First-principles data

* CdPbSnTe<sub>3</sub> (Imm2): PET-OMat-S (machine-learned potential) E<sub>f</sub> -0.33 eV/atom
* GePtSiTi<sub>2</sub> (Cmmm): PET-OMat-S (machine-learned potential) atomic volume 15.4 Å^3/atom
* AgCo<sub>3</sub>Ni<sub>2</sub>Sb<sub>6</sub> (R-3): OFR2 electronic DOS in a window of about ±0.4 eV centered on the Fermi energy 0.643 states/eV per atom
* Cd4SSe3 (C2/m): HSE theoretical direct band gap 0.548 eV
* AgCl<sub>3</sub>Mg (P2<sub>1</sub>/m): PBE0 theoretical direct band gap 5.110 eV
* PbAl2ZrO6 (Amm2): TASK orientationally averaged effective hole mass (harmonic average) 1.273 m_0, median energy of optical transitions 9.170 eV
* silver aluminum oxide (I-42d): MACE-MPA-0 (machine-learned potential) E<sub>f</sub> -2.02 eV/atom
* GeLi<sub>2</sub>MnSe<sub>4</sub> (I-42m), spins parallel: PBEsol+U theoretical electronic band gap 1.35 eV